DFT results

- NaCl-type MgO–CaO superlattice with (110) orientation, alternating 1 and 1 cation planes, zero stress: r2SCAN+rVV10 (remark: not checked against measurements) energy relative to 0.5 rock-salt MgO + 0.5 rock-salt CaO 359.8 meV per formula unit